Calculated properties

Calculations on the pre-reactive complex for the protonolysis reaction TaF5 + CH3SH → Ta(CH3S)F4 + HF in the gas phase (singlet) with r²SCAN-D4//ωB97X-D3(BJ) (remark: not checked against measurements) yield an enthalpy at 298 K with respect to the infinitely separated reactants of -78.9 kJ/mol.
With PBEsol on HSE06 geometries, we obtain for Sr on Zr's site next to a vacancy of O in monoclinic ZrO2 in P21/c (charge -1, spin 1/2, on the O site with 3 Zr at a mean 2.09 Å, about C1 symmetry, nucleus: Zr with 6 O at 2.00 to 2.28 Å, 3.59 Å from the atom with the most spin) (remark: not checked against measurements; the sign means little, as η is near 1) a quadrupole interaction constant eQV_zz/h for zirconium-91 of -47.2 MHz.
Calculations on vacancy-mediated iron diffusion on the nitrogen sublattice in tetragonal titanium aluminum nitride TiAlN2 in I41/amd, #141 (an ordered alloy) with PBEsol on r²SCAN geometries (remark: the same calculation in r2SCAN missed its lab check; a lower path may be missing) yield an Ea for diffusion at constant cv of 2.27 eV.
Calculations on non-polar orthorhombic (Pbcn) Hf0.5Zr0.5O2 with N on 1.56% of the anion sites and F on 1.56% of the anion sites (stress-free, one quasi-random Hf16Zr16O62NF cell) with r²SCAN+rVV10 yield a volume per cation site of 36.68 Å^3.
With ωB97M-V/C-PCM//B3LYP-D4, we obtain for the wet chemical oxidation of the Si-Si bond of SiH2F-SiH3 (Si cluster model) with aqueous H2SO5 (3 further explicit waters, etchant at 1 mol/L, its parts already together, an alternative to the lowest path found, one-step oxidation) (remark: this method missed its lab check) a largest free energy barrier at 25 °C measured from the reactants or any preceding minimum of 118.6 kJ/mol.
With PBEsol at r²SCAN's lattice, we obtain for the silicon-vacancy pair (Si_Hf–Va_Hf) in ferroelectric orthorhombic HfO2 (charge -4, C1 symmetry) a length of the shortest Si–O bond at the defect center of 1.592 Å.
With B3LYP-D4/C-PCM, we obtain for the second intermediate in the aqueous cleavage of the Si-N bond of Si(NH2)2-NH in the ring Si(NH2)2NH(SiH2NH)3 (a cluster model of silicon nitride) by HF2⁻ (3 further explicit waters, etchant at 1 mol/L, associative path; at this point: adduct) a Si–N_LG distance (LG: leaving group) of 2.089 Å, a Si–F bond distance (new bond) of 1.727 Å and a new bond–leaving group bond angle of 177 deg.
Calculations on an O atom (bonded to 1 In and 3 Zn at 1.90 to 2.08 Å) in amorphous oxide of In and Zn in the atomic ratio 1:2 (defect-free, quenched sample 6) with LAK on r²SCAN geometries (remark: such values missed their lab check; a learned potential made the glass) yield a ¹⁷O quadrupole coupling constant (C_Q) of -2.43 MHz.
Calculations on the reaction 1/2 [Cu(Me-amd)]2(g) + 7/2 [AlH(CH3)2]2(g) → CuAl2(s) + Al(Me-amd)(CH3)2(g) + 4 Al(CH3)3(g) + 7/2 H2(g) (Me-amd: N,N'-dimethylacetamidinate) with CCSD(T) with measured sublimation enthalpies and rev-vdW-DF2's formation energy of the solid yield an enthalpy of reaction at 298 K of 0.08 eV.
With hybrid DFT (HSE06), we obtain for a Ga atom (bonded to 4 O at 1.78 to 1.96 Å; bonded to the added O; 5.4 Å into the amorphous InGaZnO4 from the interface) at interstitial O (charge +1; spin moment 1 μB; 5.5 Å into the amorphous InGaZnO4 from the interface) in a stack of amorphous Al2O3 on amorphous InGaZnO4 (remark: one small model of the interface; includes a wider rearrangement of the stack) a q_Ga (IAO, ground state) of 1.11 e.
With harmonic transition-state theory on r²SCAN+rVV10//rev-vdW-DF2, we obtain for the reaction RhCp(CO)2* → RhCp(CO)* + CO* on Rh(211) precovered with 1.7 (Cp) per nm² (1.78 nm² cell) (remark: the same calculation in rev-vdW-DF2 missed its lab check on clean surfaces' barriers; the layer rearranges into a higher form than its reference, and a lower one may exist; an adsorbate's ring lies on the surface, and has nearly left its metal; the search may have missed a lower arrangement of the layer; the slab's lower magnetic state isn't used; may be too fast, as any rise to the separated fragments isn't counted) a log10 of the rate constant of the forward reaction in s⁻¹ at 200 °C of 10.2, a log10 of the rate constant of the forward reaction in s⁻¹ at 300 °C of 10.7 and a log10 of the rate constant of the forward reaction in s⁻¹ at 400 °C of 11.1.
Calculations on B on Si's site next to Pt on Si's site in diamond cubic Si in Fd-3m (net spin 0 μB at charge +1 and 1 μB at charge 0) with DD-r²SCAN (remark: from an extrapolated curve; such barriers missed their lab check, and real ones can be far lower) yield a classical e⁻ capture barrier (CCD curve crossing, q_initial = +1) of 1.59 eV and a classical thermal barrier for hole capture from the 1D configuration-coordinate model, starting charge state 0 of 0.22 eV.
With harmonic transition-state theory on rev-vdW-DF2, we obtain for the reaction Ir(cod)(Cp)* → Ir(Cp)* + cod* on Ir(211) precovered with 5.5 H per nm² (1.82 nm² cell, cod: 1,5-cyclooctadiene) (remark: this method missed its lab check on clean surfaces' barriers; the barrier may be far too high, as the path may not begin at the reactant's lowest pose; DFT didn't follow the whole path; may be too fast, as any rise to the separated fragments isn't counted) a log₁₀ of the reaction probability per gas-surface collision at 300 °C, without blocking by the layer of 0.0.
With hybrid DFT (HSE06), we obtain for a germanium dopant on an yttrium site (Ge_Y) in cubic Y2O3 in Ia-3, #206 (charge 0, spin 1/2, on the Y site with 6 O at a mean 2.28 Å, about C3 symmetry, nucleus: Y with 6 O at 2.27 to 2.32 Å, 5.45 Å from the atom with the most spin, mean of 3 alike) (remark: this charge is never the stable one) a site spin magnetisation (Voronoi-cell integration) of 0.000 electrons.
With hybrid DFT (HSE06), we obtain for Pt on Zn's site in zinc-blende ZnSe in F-43m (with the pure elements as reservoirs) (remark: a hybrid suits this metal reservoir poorly; not checked against measurements) a formation energy with the Fermi level at midgap of 2.77 eV, a defect charge state q (EF at midgap) of 0.00 e, a ΔEf(q = +1) with the Fermi energy at the VBM of 2.23 eV, a ΔEf(q = 0) with the Fermi energy at the VBM of 2.77 eV, a ΔEf(q = -1) with the Fermi energy at the VBM of 4.39 eV and a ΔEf(q = -2) with the Fermi energy at the VBM of 6.74 eV.
Calculations on the short-circuited Ag/PbZr0.5Ti0.5O3/Ag heterostructure (tetragonal P4mm film, all layers (001)-oriented) (16 cation planes thick, ending in (Zr,Ti)O2 below and PbO above, ordered alloy, fcc Ag strained to fit the film, single domain, polarized away from the top interface, planes counted from the interface that the polarization points away from) with r²SCAN+rVV10 (remark: not checked against measurements; an interface reacted) yield an out-of-plane polar displacement of cations relative to anions in cation layer 1 of 0.73 Å, an out-of-plane polar displacement of cations relative to anions in cation layer 2 of 0.31 Å, an out-of-plane polar displacement of cations relative to anions in cation layer 3 of 0.41 Å, an out-of-plane polar displacement of cations relative to anions in cation layer 4 of 0.30 Å, an out-of-plane polar displacement of cations relative to anions in cation layer 5 of 0.42 Å and an out-of-plane polar displacement of cations relative to anions in cation layer 6 of 0.31 Å.
Calculations on a rhodium dopant on a gallium site (Rh_Ga) in 3C-GaP (net spin 2 μB at charge 0 and 3 μB at charge -1, in a metastable form at charge 0) with DD-r²SCAN (remark: such barriers missed their lab check, and real ones can be far lower) yield an electron capture barrier from Marcus theory (initial charge state 0) of 2.19 eV and a Marcus-theory energy barrier to hole capture, initial charge -1 of 0.88 eV.
Calculations on a surface Al atom (bonded to 9 Al, and to Cu of the adsorbate; 0.1 Å below the adsorbate-free surface's top heavy atom; one of 3 alike) beside the adsorbed product of the step Cu(acac)2 → Cu(acac)* + acac* on bare Al(111) surface (coverage 0.91 per nm²) with r²SCAN on r²SCAN+rVV10 geometries (remark: the product may have lower forms) yield a net Bader charge of the aluminum atom in the ground state of 0.28 e, a QTAIM charge of Al in the presence of the core hole, including the hole's charge of -1.40 e and a range of initial-state Al 2p3/2 core-level shifts among like atoms (max − min) of 0.22 eV.
With LAK on r²SCAN geometries, we obtain for a Zn atom (bonded to 4 O; 3.58 Å from the defect) at interstitial H (charge -1; as H on metal; nearest metals Zn at 1.6 Å, Ga at 1.9 Å, Ga at 2.9 Å, Ga at 2.9 Å and Ga at 3.0 Å) in amorphous oxide of Ga and Zn in the atomic ratio 2:1 (remark: such values missed their lab check; a learned potential made the glass; usually not the lowest form at this charge) a ⁶⁷Zn quadrupole coupling constant (C_Q) of 33.2 MHz.
Calculations on gaseous Hf(SH) (name: (sulfanyl)hafnium) with G0W0@ωB97X-D3(BJ)//ωB97X-D3(BJ) (remark: not checked against measurements) yield an IE of occupied level 7, numbered from the top with degenerate levels merged of 21.9 eV.
With hybrid DFT (HSE06), we obtain for a cobalt dopant on an indium site (Co_In) in bixbyite In2O3 (charge -1, spin 3/2, on the In site with 6 O at a mean 2.19 Å, about C2 symmetry, nucleus: Co with 6 O at 2.09 to 2.24 Å, part of the defect and with the most spin) (remark: not checked against measurements) a cobalt-59 electric quadrupole coupling constant eQV_zz/h of 66.0 MHz and an electric field gradient asymmetry parameter of 0.86.
With r²SCAN+rVV10 with HSE06 band edges, we obtain for a gadolinium dopant on a molybdenum site (Gd_Mo) in hexagonal MoTe2 (with the pure elements as reservoirs) (remark: the guest's 4f shell is frozen; not checked against measurements) a formation energy with the Fermi level at midgap of -0.80 eV and a defect charge state q (EF at midgap) of -1 e.
Calculations on a titanium dopant on a hafnium site (Ti_Hf) in hafnon (HfSiO4) (charge -2, spin 1, about Cs symmetry, nucleus: O with 1 Si at 1.60 Å, 1 Hf at 2.12 Å and 1 Ti at 2.12 Å, 2.12 Å from the atom with the most spin) with hybrid DFT (HSE06) yield a ¹⁷O principal hyperfine coupling constant (smallest in magnitude) of 5.12 MHz, a ¹⁷O A-tensor eigenvalue of intermediate magnitude of 5.38 MHz, a principal component of A(¹⁷O) with the largest absolute value of 5.59 MHz and a core spin-polarisation contribution to A_iso(¹⁷O) of 0.19 MHz.
With hybrid DFT (HSE06), we obtain for interstitial B in stibnite Sb2S3 in Pnma (remark: a lower state may be missing; this method missed its lab check) a most positive thermodynamically stable charge state of 3 e and a lowest value of q among the stable charge states of -1 e.
Calculations on an additional tantalum atom in the amorphous Ni50Ta50 matrix (relaxed from the largest voids, mean over sites) with PBEsol on r²SCAN geometries (remark: not checked against measurements; a learned potential made the glass) yield a heat of solution relative to bulk Ta of 1.19 eV.
With DFT (r2SCAN), we obtain for an O atom (bonded to 2 In and 2 Zn; 3.82 Å from the defect) at an O vacancy holding one H (charge -1; as H on metal; the missing O was bonded to 2 In and 2 Zn; nearest metals In at 1.7 Å, In at 2.0 Å, Zn at 2.3 Å, Zn at 2.9 Å and Ga at 3.6 Å) in amorphous indium gallium zinc oxide with an atomic ratio of In:Ga:Zn = 5:1:3 (remark: not checked against measurements; a learned potential made the glass; it may ionize in a larger cell; metals trap two of the electrons, and in HSE06 such forms are almost never as stable as charge +1; without the cell's charged background, about 0.2 eV higher per unit of positive charge; with the core hole its sign may differ) an initial-state O 1s core-level binding energy shift relative to the O average in the defect-free film of -0.23 eV and a defect-induced initial-state shift in the O 1s binding energy of the same atom of 0.04 eV.
Calculations on a monolayer of Ga2SeTe2 adopting the α-In2Se3 structure, layer sequence Te–Ga–Se–Ga–Te from top to bottom (relaxed from a polar start, fourfold metal below and sixfold above) with DFT (r2SCAN) (remark: not checked against measurements; the polar form is unstable; another form is lower than the polar one) yield an in-plane lattice constant of 4.050 Å, a geometric thickness (between the outermost planes of atomic centers) of 6.52 Å, a middle-anion height above the mean metal plane of 0.389 Å, an OOP 2D polarization (positive when pointing up) of -8.1 pC/m and a vacuum-to-vacuum electrostatic potential step (top minus bottom) of -0.915 V.
With r²SCAN on r²SCAN+rVV10 geometries, we obtain for a Mo atom (bonded to 3 C, and to O and 3 Ru of the surface) of intact adsorbed Mo(C6H6)2 on (2×2)-O/Ru(0001) (0.25 ML, hcp hollow) (coverage 0.99 per nm²) (remark: partly dissociated, with a bond stretched by over 18%; at best metastable, as a reacted form is lower; a bond of the surface opens) a net Bader charge of the molybdenum atom in the ground state of 1.20 e, a QTAIM charge of Mo in the presence of the core hole, including the hole's charge of 0.78 e and an increase in the adsorbate's Bader electron population with the core hole (an overestimate of the charge transfer) of 1.28.
Calculations on cubic PtAl2 intermetallic in Fm-3m, #225 (fluorite-type structure, in compression along [111], other stresses relaxed) with DFT (r2SCAN) yield a tensile modulus at low strain of 135 GPa.
With r²SCAN with HSE06 band edges, we obtain for the platinum interstitial (Pt_i) in ordered Hf0.5Zr0.5O2 in P-1, #2 (an ordered alloy, with the pure elements as reservoirs) (remark: a lower state may be missing; not checked against measurements) a formation energy with the Fermi level at midgap of 3.93 eV and a defect charge state q (EF at midgap) of 2 e.
With hybrid DFT (HSE06), we obtain for the fluorine-vacancy pair (F_O–Va_Mg) in rock salt MgO (charge +2, spin 3/2, about C2v symmetry, nucleus: Mg with 6 O at 2.00 to 2.25 Å, 2.25 Å from the atom with the most spin, mean of 2 alike) (remark: HSE06, which gave the structure, may spread the hole too far; the isotropic part lacks core polarization) a principal value of A(²⁵Mg) with the lowest magnitude of 1.44 MHz, a ²⁵Mg HFC principal component Aii (middle in magnitude) of 2.21 MHz and a ²⁵Mg principal hyperfine coupling constant of largest magnitude of 2.21 MHz.
With HSE06 on r²SCAN geometries, we obtain for an In atom (neighbours O at 2.15, 2.23, 2.33, 2.34, 2.51 and 2.56 Å; H at 1.73 Å; nearest metal Zn at 3.29 Å; 1.73 Å from the defect) at an O vacancy with one H 2.8 Å away (charge -1; as H on metal; the missing O was bonded to 3 In; the metals nearest to the vacant site are In at 1.5 Å, In at 1.9 Å, In at 2.3 Å, In at 2.8 Å and In at 3.4 Å) in amorphous oxide of In and Zn in the atomic ratio 5:1 (remark: such values missed their lab check, which had only other elements; a learned potential made the glass; metals trap two of the electrons, and in HSE06 such forms are almost never as stable as charge +1) a ¹¹⁵In quadrupolar coupling constant C_Q of -448 MHz and a quadrupolar asymmetry parameter ηQ of 0.28.